Ag2GaAlO4 (I-4) by optB88-vdW -> theoretical maximum gap around the Fermi energy 0.450 eV, theoretical HOMO-LUMO gap 0.450 eV
Ba2ZrPdO6 (Fm-3m) by mBJ -> theoretical maximum gap around the Fermi energy 1.898 eV, theoretical HOMO-LUMO gap 1.898 eV
Mg5Zn3O8 (P3m1), neutral vacant Mg site (VMg) (site 2 of 5), supercell of 48 atoms by DFT (PBEsol) (remark: doubtful: the moment doesn't fit the electron count, so bands are partly filled on this k-mesh) -> theoretical maximum gap around the Fermi energy 1.676 eV, theoretical HOMO-LUMO gap 0.000 eV
WAlO4 (C2/m), Ir substituting for Al (IrAl), substituted fraction x = 1/8 by HSE06 hybrid DFT -> theoretical maximum gap around the Fermi energy 1.914 eV, theoretical HOMO-LUMO gap 1.914 eV